Computed values

When tetragonal Ba2Ag2SeTeF2 (P4mm) (biaxially strained by +3% in the (100) plane, cell otherwise fixed) is calculated with optB88-vdW, the E_strained − E_unstrained is 13.67 meV atom⁻¹ and the mean biaxial stress (tension positive) is 2.817 GPa.

We ran PBEsol+D3(BJ) on rhombohedral LaAlO3 (R-3c) (-4.5% biaxial strain in the (0001) plane, other dimensions held) and found that its E_strained − E_unstrained is 77.41 meV atom⁻¹ and its mean biaxial stress (tension positive) is -29.45 GPa.

When triclinic CsKSb2SSe3 (P1) ((001) in-plane biaxial strain of -1.5%) is calculated with SevenNet-0 (machine-learned potential), the E_strained − E_unstrained is 0.830 meV atom⁻¹ and the mean biaxial stress (tension positive) is -0.231 GPa.

When tetragonal La2GeMoO8 (I-4) (biaxially strained by +2.4% in the (001) plane, cell otherwise fixed) is calculated with r²SCAN, the E_strained − E_unstrained is 14.68 meV atom⁻¹ and the mean biaxial stress (tension positive) is 6.755 GPa.

When rhombohedral In3Ga2As5 (R3m) ((0001) in-plane biaxial strain of -1.5%) is calculated with SevenNet-l3i5 (machine-learned potential), the E_strained − E_unstrained is 3.784 meV atom⁻¹ and the mean biaxial stress (tension positive) is -1.509 GPa.

We ran GGA-PBEsol on wurtzite beryllia (P63mc) ([0001] axis strained by -2.25%, remaining dimensions unchanged) and found that its E_strained − E_unstrained is 5.564 meV atom⁻¹ and its axial stress under uniaxial loading (tensile positive) is -11.10 GPa.

We ran SevenNet-l3i5+D3(BJ) (machine-learned potential) on RbGaH4 (F-43m) (+0.5% biaxial strain in the (111) plane) and found that its E_strained − E_unstrained is 0.068 meV atom⁻¹ and its mean biaxial stress (tension positive) is 0.127 GPa.

When orthorhombic BaMg2O3 (Immm) ((100) in-plane biaxial strain of +0.8%) is calculated with PET-OMat-S (machine-learned potential), the E_strained − E_unstrained is 0.890 meV atom⁻¹ and the mean biaxial stress (tension positive) is 1.288 GPa.

When 33R-carborundum ((0001) in-plane biaxial strain of +3%) is calculated with MEAM (force field), the E_strained − E_unstrained is 32.88 meV atom⁻¹ and the mean biaxial stress (tension positive) is 16.12 GPa.

When KTlCu4Nb2S8 (Pm) (-2% biaxial strain in the (100) plane) is calculated with MACE-MPA-0 (machine-learned potential), the E_strained − E_unstrained is 2.885 meV atom⁻¹ and the mean biaxial stress (tension positive) is -0.977 GPa.

When tetragonal Si7C (P-4m2) ((110) in-plane biaxial strain of -2.4%) is calculated with PET-OMAD-S (machine-learned potential), the E_strained − E_unstrained is 10.89 meV atom⁻¹ and the mean biaxial stress (tension positive) is -4.418 GPa.

We ran GGA-PBEsol on alpha-tin(II) sulfide ((010) in-plane biaxial strain of +2.4%) (remark: doubtful: it relaxed to a cell whose proportions differ from the given one's by over 8%) and found that its E_strained − E_unstrained is 4.680 meV atom⁻¹ and its mean biaxial stress (tension positive) is 1.241 GPa.

When lonsdaleite elemental silicon ((11-20) in-plane biaxial strain of +1%) is calculated with spline MEAM (force field), the E_strained − E_unstrained is 2.728 meV atom⁻¹ and the mean biaxial stress (tension positive) is 2.140 GPa.

When orthorhombic boron nitride (BN) (Fmm2) ((010) in-plane biaxial strain of -2%) is calculated with r²SCAN+rVV10 (remark: doubtful: two programs disagree under rev-vdW-DF2), the E_strained − E_unstrained is 26.76 meV atom⁻¹.

We ran PET-MAD-S 1.6+D3(BJ) (machine-learned potential) on cubic Sr2RuH6 (Fm-3m) (biaxially strained by +3% in the (001) plane, cell otherwise fixed) and found that its E_strained − E_unstrained is 8.654 meV atom⁻¹ and its mean biaxial stress (tension positive) is 3.662 GPa.

When epsilon-iron monosilicide ((001) in-plane biaxial strain of +3%) is calculated with r²SCAN, the E_strained − E_unstrained is 26.82 meV atom⁻¹ and the mean biaxial stress (tension positive) is 12.75 GPa.